Calculated properties

| Crystal | Symmetry | Method | Result |
|---|---|---|---|
| MnUI6 | P-31m | r2SCAN+U+rVV10 | size of the spin moment per manganese atom with spin-orbit interaction included 4.60 μ_B; size of the spin moment per uranium atom with spin-orbit interaction included 1.94 μ_B |
| EuThTe6 | No. 38 | r2SCAN+rVV10 | size of the spin moment per europium atom with spin-orbit interaction included 6.66 μ_B; total spin magnetic moment with spin-orbit coupling 6.53 μB per formula unit |